aqueous oxidation of the Si-Si bond of Si(OH)-Si at a corner of a ten-atom cage cut from silicon and capped with H, as on a (111) face (a cluster model of silicon) by peracetic acid with HF, multi-step oxidation pathway, 3 extra explicit waters, 1 mol L⁻¹ pre-associated etchant by LC-ωPBE-D3(BJ)/SMD//B3LYP-D4 (remark: this method missed its lab check) -> Gibbs energy barrier at 25 °C (largest rise from the reactants or any minimum reached first) 106.2 kJ/mol, log10 of the Eyring rate per bond in s⁻¹ (25 °C, 1 mol/L of preassociated etchant) -5.8
reaction W((CH3)3CN)2(N(CH3)2)2* → W((CH3)3CN)2(N(CH3)2)* + N(CH3)2* on Si-terminated tetragonal WSi2(112) by r2SCAN+rVV10//rev-vdW-DF2 (remark: this method puts whole depositions too far uphill) -> reaction energy (each species adsorbed separately) -1.18 eV